Calculated properties

When a mercury vacancy (VHg) in monoclinic SnHgCu2SeS3 [Cm] (under the most favorable growth conditions for the defect) is calculated with r2SCAN with HSE06 band edges, the ΔH<sub>f</sub> (E<sub>F</sub> = E<sub>VBM</sub> + E<sub>g</sub>/2) is 1.45 eV. We ran r2SCAN with HSE06 band edges on Sn<sub>In</sub> in In(SeO<sub>3</sub>)(OH) [P-1] (most favourable growth environment for this defect, position 2i, (x, y, z) = (0.31, 0.69, 0.49)) (remark: further charges may be stable) and found that its ΔH<sub>f</sub> (E<sub>F</sub> = E<sub>VBM</sub> + E<sub>g</sub>/2) is 0.59 eV. We ran r2SCAN with HSE06 band edges on interstitial O in Y4Al2O9 [P21/c] (in the growth that favours it most) (remark: further charges may be stable) and found that its ΔH<sub>f</sub> (E<sub>F</sub> = E<sub>VBM</sub> + E<sub>g</sub>/2) is 0.36 eV. When N<sub>Se</sub> in RbAuSe [Cmcm] (at the defect's most favorable μ limit) is calculated with r2SCAN+rVV10 with HSE06 band edges, the ΔH<sub>f</sub> (E<sub>F</sub> = E<sub>VBM</sub> + E<sub>g</sub>/2) is 3.53 eV. We ran r2SCAN with HSE06 band edges on Mg<sub>La</sub> in LaV<sub>2</sub>O<sub>6</sub>(IO<sub>3</sub>) [Pbcm] (chemical potentials set by the host's decomposition products) (remark: further charges may be stable) and found that its ΔH<sub>f</sub> (E<sub>F</sub> = E<sub>VBM</sub> + E<sub>g</sub>/2) is 1.46 eV. We ran r2SCAN with HSE06 band edges on V<sub>Rb</sub> in RbNa<sub>2</sub>BO<sub>3</sub> [Pmmn] (at the defect's most favorable μ limit) (remark: further charges may be stable) and found that its ΔH<sub>f</sub> (E<sub>F</sub> = E<sub>VBM</sub> + E<sub>g</sub>/2) is -0.27 eV. When P<sub>In</sub> in InAlP<sub>2</sub> [P-4m2] (at the defect's most favorable μ limit) is calculated with r2SCAN with HSE06 band edges, the ΔH<sub>f</sub> (E<sub>F</sub> = E<sub>VBM</sub> + E<sub>g</sub>/2) is 1.85 eV. When Cl on F's site in C20H4F10O6 [P21/c] (site 4e at 0.1 0.03 0.67, in the growth that favours it most) is calculated with r2SCAN+rVV10 with HSE06 band edges, the ΔH<sub>f</sub> (E<sub>F</sub> = E<sub>VBM</sub> + E<sub>g</sub>/2) is 0.08 eV. When H<sub>i</sub> in alpha-FeP<sub>4</sub> (at the defect's most favorable μ limit) is calculated with r2SCAN with HSE06 band edges, the ΔH<sub>f</sub> (E<sub>F</sub> = E<sub>VBM</sub> + E<sub>g</sub>/2) is 1.57 eV. We ran r2SCAN with HSE06 band edges on H<sub>i</sub> in La<sub>3</sub>MgAlS<sub>7</sub> [P6<sub>3</sub>] (at the defect's most favorable μ limit) (remark: further charges may be stable) and found that its ΔH<sub>f</sub> (E<sub>F</sub> = E<sub>VBM</sub> + E<sub>g</sub>/2) is 1.53 eV. When Cl<sub>O</sub> in Sc<sub>2</sub>O<sub>2</sub>S [P6<sub>3</sub>/mmc] (at the defect's most favorable μ limit) is calculated with r2SCAN with HSE06 band edges (remark: further charges may be stable), the ΔH<sub>f</sub> (E<sub>F</sub> = E<sub>VBM</sub> + E<sub>g</sub>/2) is 2.02 eV. When O<sub>As</sub> in orthorhombic ZnAs (at the defect's most favorable μ limit) is calculated with r2SCAN with HSE06 band edges, the ΔH<sub>f</sub> (E<sub>F</sub> = E<sub>VBM</sub> + E<sub>g</sub>/2) is 2.21 eV. When Er on Sr's site in SrMgZnF6 [P-31c] (in the growth that favours it most) is calculated with r2SCAN with HSE06 band edges, the ΔH<sub>f</sub> (E<sub>F</sub> = E<sub>VBM</sub> + E<sub>g</sub>/2) is 0.10 eV. We ran r2SCAN+rVV10 with HSE06 band edges on Te vacancy in Cu2In2Te3S [C2] (site 2a at 0 0.76 0, in the growth that favours it most) and found that its ΔH<sub>f</sub> (E<sub>F</sub> = E<sub>VBM</sub> + E<sub>g</sub>/2) is 1.44 eV. When Sm on Sr's site in SrWO4 [P4/nbm] (in the growth that favours it most) is calculated with r2SCAN with HSE06 band edges (remark: further charges may be stable), the ΔH<sub>f</sub> (E<sub>F</sub> = E<sub>VBM</sub> + E<sub>g</sub>/2) is -0.91 eV. We ran r2SCAN with HSE06 band edges on In<sub>Sn</sub> in Ag<sub>2</sub>SnGeS<sub>4</sub> [Pmn2<sub>1</sub>] (at the defect's most favorable μ limit) and found that its ΔH<sub>f</sub> (E<sub>F</sub> = E<sub>VBM</sub> + E<sub>g</sub>/2) is 0.91 eV. When Ni<sub>Mg</sub> in chalcopyrite MgSiAs<sub>2</sub> [I-42d] (at the defect's most favorable μ limit) is calculated with r2SCAN with HSE06 band edges, the ΔH<sub>f</sub> (E<sub>F</sub> = E<sub>VBM</sub> + E<sub>g</sub>/2) is 1.31 eV. When Ba on Rb's site in RbNbO3 [P4mm] (in the growth that favours it most) is calculated with r2SCAN with HSE06 band edges, the ΔH<sub>f</sub> (E<sub>F</sub> = E<sub>VBM</sub> + E<sub>g</sub>/2) is -1.09 eV. We ran r2SCAN with HSE06 band edges on Sb<sub>Ge</sub> in ZnGeAsP [Cc] (at the defect's most favorable μ limit) and found that its ΔH<sub>f</sub> (E<sub>F</sub> = E<sub>VBM</sub> + E<sub>g</sub>/2) is 1.14 eV. We ran r2SCAN+rVV10 with HSE06 band edges on S<sub>As</sub> in Sr<sub>4</sub>As<sub>2</sub>O [I4/mmm] (at the defect's most favorable μ limit) and found that its ΔH<sub>f</sub> (E<sub>F</sub> = E<sub>VBM</sub> + E<sub>g</sub>/2) is 0.05 eV. When O<sub>S</sub> in RbPt<sub>2</sub>S<sub>3</sub> [R-3m] (at the defect's most favorable μ limit) is calculated with r2SCAN with HSE06 band edges, the ΔH<sub>f</sub> (E<sub>F</sub> = E<sub>VBM</sub> + E<sub>g</sub>/2) is 1.60 eV. We ran r2SCAN with HSE06 band edges on V<sub>Sr</sub> in Sr<sub>2</sub>ZnO<sub>3</sub> [Pnma] (Wyckoff position 4c at (0.22, 0.25, 0.95), growth conditions giving the defect its lowest formation energy) and found that its ΔH<sub>f</sub> (E<sub>F</sub> = E<sub>VBM</sub> + E<sub>g</sub>/2) is 1.29 eV. When As<sub>Cd</sub> in CaAl2Si2-type BaCd<sub>2</sub>As<sub>2</sub> (at the defect's most favorable μ limit) is calculated with r2SCAN+rVV10 with HSE06 band edges (remark: further charges may be stable), the ΔH<sub>f</sub> (E<sub>F</sub> = E<sub>VBM</sub> + E<sub>g</sub>/2) is 1.26 eV. When Pm<sub>Bi</sub> in Bi<sub>4</sub>Se<sub>3</sub>S<sub>3</sub> [Pmc2<sub>1</sub>] (2b position, fractional coordinates 0.5, 0.42, 0.97, optimal growth conditions for forming the defect) is calculated with r2SCAN+rVV10 with HSE06 band edges, the ΔH<sub>f</sub> (E<sub>F</sub> = E<sub>VBM</sub> + E<sub>g</sub>/2) is 0.27 eV. When Mg on Cu's site in Cu2CdSnTe4 [I-42m] (in the growth that favours it most) is calculated with r2SCAN+rVV10 with HSE06 band edges, the ΔH<sub>f</sub> (E<sub>F</sub> = E<sub>VBM</sub> + E<sub>g</sub>/2) is 0.48 eV. When Eu on Ga's site in GaAl3As4 [P-43m] (in the growth that favours it most) is calculated with r2SCAN with HSE06 band edges, the ΔH<sub>f</sub> (E<sub>F</sub> = E<sub>VBM</sub> + E<sub>g</sub>/2) is 2.35 eV. We ran r2SCAN+rVV10 with HSE06 band edges on C<sub>P</sub> in BaCaMgAsP [Cmc2<sub>1</sub>] (at the defect's most favorable μ limit) and found that its ΔH<sub>f</sub> (E<sub>F</sub> = E<sub>VBM</sub> + E<sub>g</sub>/2) is 2.25 eV. We ran r2SCAN with HSE06 band edges on Al<sub>Mg</sub> in Cu<sub>2</sub>MgTiS<sub>4</sub> [I-42m] (at the defect's most favorable μ limit) (remark: further charges may be stable) and found that its ΔH<sub>f</sub> (E<sub>F</sub> = E<sub>VBM</sub> + E<sub>g</sub>/2) is 0.48 eV. When Si on Al's site in Cu2Al2Te3S [C2] (in the growth that favours it most) is calculated with r2SCAN+rVV10 with HSE06 band edges, the ΔH<sub>f</sub> (E<sub>F</sub> = E<sub>VBM</sub> + E<sub>g</sub>/2) is 1.41 eV. When V<sub>Cu</sub> in AgCuInGaTe<sub>4</sub> [I-4] (at the defect's most favorable μ limit) is calculated with r2SCAN+rVV10 with HSE06 band edges, the ΔH<sub>f</sub> (E<sub>F</sub> = E<sub>VBM</sub> + E<sub>g</sub>/2) is -0.24 eV. When V<sub>In</sub> in InSiTe [R-3m] (at the defect's most favorable μ limit) is calculated with r2SCAN+rVV10 with HSE06 band edges, the ΔH<sub>f</sub> (E<sub>F</sub> = E<sub>VBM</sub> + E<sub>g</sub>/2) is 1.33 eV. When S<sub>O</sub> in AgMoO<sub>2</sub>(PO<sub>4</sub>) [P2<sub>1</sub>/c] (lattice site 4e (0.04, 0.16, 0.76), growth environment where the defect forms most readily) is calculated with r2SCAN with HSE06 band edges, the ΔH<sub>f</sub> (E<sub>F</sub> = E<sub>VBM</sub> + E<sub>g</sub>/2) is 1.32 eV.